Calculated properties

Ca2AuN (Cmcm) by r2SCAN+rVV10 => net magnetic moment μ 0.00 Bohr magnetons per atom
Cu2CdGeSe3S (Cm) by DFT-r2SCAN => net magnetic moment μ 0.00 Bohr magnetons per atom
CaMg4Au2 (P4_2/mnm) by DFT-r2SCAN => net magnetic moment μ 0.00 Bohr magnetons per atom
Ag16InGa8Al7Se32 (I-4) by HSEsol => net magnetic moment μ 0.00 Bohr magnetons per atom
Al3AsTe3 (Cm) by r2SCAN+rVV10 => net magnetic moment μ 0.00 Bohr magnetons per atom
Ca8Y7Bi8GaSe32 (Cm) by DFT-r2SCAN => net magnetic moment μ 0.00 Bohr magnetons per atom
ferruccite (sodium fluoborate) by r2SCAN+rVV10 => net magnetic moment μ 0.00 Bohr magnetons per atom
Ag8Al7HfTe16 (I-4) by HSEsol => net magnetic moment μ 0.03 Bohr magnetons per atom